When Ge on Ca's site in CaF2 (Fm-3m) is calculated with HSE06 (remark: a charge may not be stable; the host's gap may be too narrow), the acceptor ionization energy (0/-) is 8.01 eV, the (0/-) charge transition level below the CBM is 1.43 eV, the (-/2-) charge transition level above the VBM is 8.22 eV, the (-/2-) charge transition level below the CBM is 1.22 eV, the (2-/3-) charge transition level above the VBM is 8.30 eV and the (2-/3-) charge transition level below the CBM is 1.14 eV.

When a Cu substitutional on Ga in GaN (gallium nitride) (minimum-energy configuration at every charge state) is calculated with HSE06 (remark: not checked against measurements), the (+/0) charge transition level above the VBM is 0.36 eV, the pressure coefficient of ε(+1/0) − EV is -3 meV/GPa and the ∂(E_CBM − ε(+1/0))/∂P is 41 meV/GPa.

When a Ga substitutional on Ge in cristobalite-like GeSe2 (I-42d) is calculated with r2SCAN+rVV10 with HSE06 band edges + a polaron self-interaction correction (remark: may be too deep; a charge may not be stable; this method missed its lab check), the acceptor ionization energy (0/-) is 0.42 eV and the (0/-) charge transition level below the CBM is 1.96 eV.

We ran DD-r2SCAN on the H interstitial adjacent to a Li substitutional on Ga in monoclinic Ga2O3 (minimum-energy configuration at every charge state) (remark: not checked against measurements) and found that its acceptor ionization energy (0/-) is 2.11 eV, its pressure coefficient of ε(0/-1) − EV is -7 meV/GPa and its ∂(E_CBM − ε(0/-1))/∂P is 52 meV/GPa.

We ran dielectric-dependent range-separated hybrid r2SCAN on Fe_W + H adatom pair in a suspended 2H-WSe2 monolayer (remark: the same atoms are lower as another defect; such values missed their lab check) and found that its (+/0) charge transition level above the VBM is 0.77 eV, its donor ionization energy (+/0) is 1.81 eV, its ε(+1/0) vs. vacuum is -5.00 eV, its acceptor ionization energy (0/-) is 1.48 eV, its (0/-) charge transition level below the CBM is 1.09 eV and its ε(0/-1) vs. vacuum is -4.28 eV.

When an added Li atom in a-Zr2Al2O7 (most stable site in each amorphous cell, cell-averaged) is calculated with DD-PBE0 on r2SCAN geometries (remark: not checked against measurements; a learned potential made the glass; charge or spin leaves the guest in some cells), the (+/0) charge transition level above the VBM is 5.00 eV.

When a W substitutional on Al in InAl7N8 (indium aluminum nitride) (Cm) (ordered compound, not a random alloy, Wyckoff site 4b, 4 × N at d_avg = 1.90 Å) is calculated with r2SCAN with HSE06 band edges (remark: spin-orbit coupling matters here, and is left out; less sure for a partly filled d or f shell; an unsure finite-size correction; the host's gap may be too narrow), the (3+/2+) charge transition level above the VBM is 1.65 eV and the (3+/2+) charge transition level below the CBM is 2.89 eV.

When the Cl interstitial in Ta3N5 (tantalum nitride) (Cmcm) is calculated with DD-RSH-CAM (remark: a lower state may be missing; this method missed its lab check), the (+/-) charge transition level above the VBM is 1.01 eV and the (+/-) charge transition level below the CBM is 1.29 eV.

When an In substitutional on Hf in 1T-HfS2 (P-3m1) is calculated with HSE06 + a hydrogenic model with r2SCAN's band mass (remark: not converged with the cell's size; not checked against measurements), the acceptor ionization energy (0/-) is 0.03 eV and the (0/-) charge transition level below the CBM is 1.80 eV.

We ran r2SCAN with HSE06 band edges on an As substitutional on Ga in GaAl7N8 (gallium aluminum nitride) (Cm) (alloy with an ordered atomic arrangement) (remark: a charge may not be stable; the host's gap may be too narrow) and found that its acceptor ionization energy (0/-) is 4.57 eV, its (0/-) charge transition level below the CBM is 0.66 eV, its (-/2-) charge transition level above the VBM is 4.63 eV and its (-/2-) charge transition level below the CBM is 0.60 eV.

We ran DD-RSH-CAM on a B substitutional on O in HfZrO4 (hafnium zirconium oxide) (Cmmm) (4j position with 2 Hf + 1 Zr coordination, d_mean = 2.10 Å) and found that its (3+/3-) charge transition level above the VBM is 5.00 eV and its (3+/3-) charge transition level below the CBM is 1.45 eV.

When the Ta interstitial in zincblende SiC is calculated with HSE06 (remark: a lower state may be missing; spin-orbit coupling matters here, and is left out; less sure for a partly filled d or f shell; an unsure finite-size correction; a charge may not be stable; this method missed its lab check), the (5+/4+) charge transition level above the VBM is 0.36 eV and the (5+/4+) charge transition level below the CBM is 1.87 eV.

We ran HSE06 on the Ru interstitial in YAG (Al5Y3O12) (remark: a lower state may be missing; less sure for a partly filled d or f shell; the host's gap may be too narrow; this method missed its lab check) and found that its (4+/3+) charge transition level above the VBM is 1.32 eV, its (4+/3+) charge transition level below the CBM is 4.98 eV, its (3+/2+) charge transition level above the VBM is 2.37 eV, its (3+/2+) charge transition level below the CBM is 3.92 eV, its (2+/+) charge transition level above the VBM is 3.90 eV and its (2+/+) charge transition level below the CBM is 2.39 eV.

We ran r2SCAN on an added Li atom in a-Si2N2O (most stable site in each amorphous cell, cell-averaged) (remark: not checked against measurements; a learned potential made the glass; an electronic state is unsure; the guest binds to a flaw of the glass in some cells; charge or spin leaves the guest in some cells) and found that its (+/0) charge transition level above the VBM is 2.37 eV.

When an adatom of Hf on free-standing monolayer 1T-SnS2 is calculated with r2SCAN+rVV10 (remark: depends on the cell's size; the same atoms are lower as another defect; such values missed their lab check), the (+/0) charge transition level above the VBM is 1.43 eV, the donor ionization energy (+/0) is 0.52 eV and the ε(+1/0) vs. vacuum is -5.68 eV.

We ran r2SCAN with HSE06 band edges on the As interstitial in B4C (Cm) (remark: a lower state may be missing; a charge may not be stable; the host's gap may be too narrow; the guest may have taken a host atom's site) and found that its (2+/+) charge transition level above the VBM is 0.39 eV and its (2+/+) charge transition level below the CBM is 3.41 eV.